Calculated properties

amorphous InGaZnO$_4$ cooled from the melt at 270 K/ps, O atom (bonded to 3 In and 1 Zn; 2.73 Å from the defect) at interstitial H (charge -1; as H on metal; nearest metals In at 1.8 Å, In at 1.9 Å, In at 2.6 Å, Zn at 3.2 Å and In at 3.6 Å) by r2SCAN (remark: such values missed their lab check; a learned potential made the glass; usually not the lowest form at this charge) -> C_Q(¹⁷O) -2.76 MHz, EFG tensor asymmetry 0.84